Compound, Space group, System, Theory, Mean density of states in a window of roughly ±0.4 eV centred on EF [states/eV per atom]
SnGe, Cm, "As substituting for Ge (next to 2 Ge and 2 Sn), 1 in 18", PBEsol+D3(BJ), 0.152
GaAlNAs, Cm, "neutral Al-on-As antisite (next to 1 Al and 3 Ga), 36-atom cell", r²SCAN, 0.124